Calculated properties

A pair made of a Hf dopant on an Al site and a Ti dopant on an Al site (Hf_Al–Ti_Al) in wurtzite aluminium nitride (lowest formation energy configuration for each q) was studied in DFT (r2SCAN) (remark: the spin is unsure; not checked against measurements), where its acceptor ionization energy (0/−) equals 4.36 eV, its ∂(ε(0/-1) − E_VBM)/∂P equals 14 meV/GPa and its pressure coefficient of EC − ε(0/-1) equals 28 meV/GPa.